Within r2SCAN, for the best-conducting or the mean polarisation, Ca3RhC4 [C2/m] (wavelength: 1240, thickness: 10) (remark: above a zero of ε1 at 0.99 eV that is too damped to count) is found to have an energy of the first plasmon for the polarisation of highest conductivity or averaged over polarisations of 11.29 eV.

Within r2SCAN, for the best-conducting or the mean polarisation, L10 MnGa (remark: above a zero of ε1 at 0.54 eV that is too damped to count) is found to have an energy of the first plasmon for the polarisation of highest conductivity or averaged over polarisations of 16.27 eV.

YUB8 [Cmmm, #65] was studied in r2SCAN, for the best-conducting or the mean polarisation (remark: above a zero of ε1 at 0.39 eV that is too damped to count), where its energy of the first plasmon for the polarisation of highest conductivity or averaged over polarisations equals 18.66 eV.

Fe5Co6Al [P-3m1, #164] was studied in r2SCAN, for the best-conducting or the mean polarisation (remark: above a zero of ε1 at 1.90 eV that is too damped to count), where its energy of the first plasmon for the polarisation of highest conductivity or averaged over polarisations equals 16.51 eV.

HfZr2 [P6/mmm, #191] was studied in r2SCAN, for the best-conducting or the mean polarisation (remark: above a zero of ε1 at 1.12 eV that is too damped to count), where its energy of the first plasmon for the polarisation of highest conductivity or averaged over polarisations equals 8.52 eV.

Within r2SCAN, for the best-conducting or the mean polarisation, MnP-type RhSi (remark: above a zero of ε1 at 1.20 eV that is too damped to count) is found to have an energy of the first plasmon for the polarisation of highest conductivity or averaged over polarisations of 21.43 eV.

HfWSi [P-62m] was studied in r2SCAN, for the best-conducting or the mean polarisation (remark: above a zero of ε1 at 1.15 eV that is too damped to count), where its energy of the first plasmon for the polarisation of highest conductivity or averaged over polarisations equals 21.37 eV.

Sc5Sb4S [I4/mmm, #139] was studied in r2SCAN, for the best-conducting or the mean polarisation (remark: above a zero of ε1 at 0.67 eV that is too damped to count), where its energy of the first plasmon for the polarisation of highest conductivity or averaged over polarisations equals 16.09 eV.

Fe5Co4 [I4/mmm] was studied in r2SCAN, for the best-conducting or the mean polarisation (remark: above a zero of ε1 at 2.41 eV that is too damped to count), where its energy of the first plasmon for the polarisation of highest conductivity or averaged over polarisations equals 6.97 eV.

Y3Co3Ga8 [Immm, #71] was studied in r2SCAN, for the best-conducting or the mean polarisation (remark: above a zero of ε1 at 0.97 eV that is too damped to count), where its energy of the first plasmon for the polarisation of highest conductivity or averaged over polarisations equals 14.69 eV.

LaInO [P4/nmm, #129] was studied in r2SCAN, for the best-conducting or the mean polarisation (remark: above a zero of ε1 at 5.01 eV that is too damped to count), where its energy of the first plasmon for the polarisation of highest conductivity or averaged over polarisations equals 12.76 eV.

Within r2SCAN, for the best-conducting or the mean polarisation, Mg5Pd2In4 [P21/c] is found to have an energy of the first plasmon for the polarisation of highest conductivity or averaged over polarisations of 11.51 eV.